Computed values

LDA run on Ti2Pd2GeSi in R3m finished: calculated smallest direct gap = 1.249 eV
HISS run on InAl4P4N in R3m finished: calculated smallest direct gap = 0.871 eV
HLE17 run on BaBi2O6 in P-31m, on the lattice of SrBi2O6 finished: calculated smallest direct gap = 1.910 eV [observed: unstrained BaBi2O6 (P-31m): optical gap = 1.93 eV (diffuse reflectance)]
DSH run on Cs2TiF4Cl2 in C2/m, +1.6% biaxial strain in the (001) plane finished: calculated smallest direct gap = 8.218 eV
HSE run on B1 indium(III) nitride, -1.6% biaxial strain in the (110) plane finished: calculated smallest direct gap = 2.016 eV, energy relative to the unstrained cell = 8.206 meV/atom, mean in-plane stress, positive in tension = -6.710 GPa [observed: unstrained InN (P63mc): band gap = 0.7 eV (approximate)]
HISS run on AlPO4 in P21, -1.2% biaxial strain in the (001) plane finished: calculated smallest direct gap = 8.396 eV
HSE run on Ba2MgS2Cl2 in I4/mmm finished: calculated smallest direct gap = 3.946 eV
vdW-DF-cx run on KCdCl2Br in P4/mmm finished: calculated smallest direct gap = 2.028 eV
HISS run on BiO2 in C2/c, +1% uniaxial strain along [001] finished: calculated smallest direct gap = 3.314 eV, energy relative to the unstrained cell = 0.335 meV/atom, uniaxial stress, positive in tension = 0.842 GPa [observed: unstrained BiO2 (monoclinic, C2/c): optical gap = 2.0 eV (powder, UV-Vis diffuse reflectance)]
HSE run on YSbO4 in I4_1/amd finished: calculated smallest direct gap = 4.411 eV
GW (G₀W₀@PBEsol) run on zirconium dioxide in P4_2/nmc, +2% biaxial strain in the (100) plane, other dimensions held finished: calculated smallest direct gap = 5.706 eV [observed: ZrO2 (tetragonal, P42/nmc): smallest direct gap = 5.87 eV (film, nanostructure, 5 nm layers in Al2O3 nanolaminate, Al2O3 absorption subtracted, optical transmission and reflection)]
HISS run on MgCu2GeTe4 in I-42m, at 4 GPa finished: calculated smallest direct gap = 1.571 eV